Q: What does rev-vdW-DF2 on r2SCAN+rVV10 geometries give for the reaction Si-O + HF → Si-F + H-O of one molecule with one Si-O bond in glassy Al2SiO5 (scission of one typical 1.7 Å bond, first shell of attacked Si: 4 O, of departing O: 2 Si + 1 Al, O-centered angles involving this bond 92° and 139°) (remark: barely checked against measurements; a learned potential made the glass; other bonds change too; probably about 0.2 eV too low, to judge by coupled cluster on molecules; the search is unsure in glasses with a metal; includes the molecule's move from another atom, where it may react more easily)?
A: The energy barrier relative to the most stable pre-reaction complex at the bond is 1.33 eV.